Calculated properties

ordered Ta0.5Nb0.5WC2 (P3m1, No. 156), neutral carbon vacancy defect (next to 3 Nb and 3 W), 32-atom cell by GGA-PBEsol → mean radial shift ⟨Δr⟩ of the defect's first neighbours (negative if inward) 0.068 Å, maximum host-atom displacement 0.101 Å
ordered ZnS0.75Se0.25 (P3m1, No. 156), neutral sulfur vacancy defect (site 2 of 3), 32-atom cell by GGA-PBEsol → mean radial shift ⟨Δr⟩ of the defect's first neighbours (negative if inward) -0.201 Å, maximum host-atom displacement 0.676 Å
Al3PAs2 (P3m1, No. 156), neutral phosphorus antisite on the aluminum site (next to 3 As and 1 P), under +1.2% of biaxial strain in the (0001) plane ({111} on the underlying cubic axes), 24-atom cell by GGA-PBEsol → mean radial shift ⟨Δr⟩ of the defect's first neighbours (negative if inward) 0.007 Å, maximum host-atom displacement 0.092 Å
Cd2GaTaP4 (cadmium gallium tantalum phosphide) (Pmm2, No. 25), neutral tantalum antisite on the gallium site, 32-atom cell by GGA-PBEsol → mean radial shift ⟨Δr⟩ of the defect's first neighbours (negative if inward) 0.002 Å, maximum host-atom displacement 0.082 Å
Pt-Ni-Cu-Al compound PtNiCuAl2 (P3m1, No. 156), neutral platinum vacancy defect, 30-atom cell by GGA-PBEsol → mean radial shift ⟨Δr⟩ of the defect's first neighbours (negative if inward) -0.079 Å, maximum host-atom displacement 0.314 Å
ordered Si0.5Ge0.5 (P1, No. 1), neutral germanium vacancy defect (site 1 of 6), 24-atom cell by GGA-PBE (remark: doubtful: the cell, or its vacuum, may be too small for this result) → mean radial shift ⟨Δr⟩ of the defect's first neighbours (negative if inward) 0.189 Å, maximum host-atom displacement 0.862 Å
V-Co-Al compound VCo2Al (Fm-3m, No. 225), neutral vanadium vacancy defect, 32-atom cell by r²SCAN → mean radial shift ⟨Δr⟩ of the defect's first neighbours (negative if inward) 0.075 Å, maximum host-atom displacement 0.075 Å
A15 V3Ge (Pm-3n, No. 223), neutral germanium vacancy defect, 32-atom cell by LDA → mean radial shift ⟨Δr⟩ of the defect's first neighbours (negative if inward) -0.006 Å, maximum host-atom displacement 0.026 Å